HSE06 hybrid DFT run on α-aluminium trifluoride, C_{F} finished: distance from the C atom to its nearest neighbour, F (charge +5) = 1.28 Å, displacement of the C atom from the lattice site (charge +5) = 1.29 Å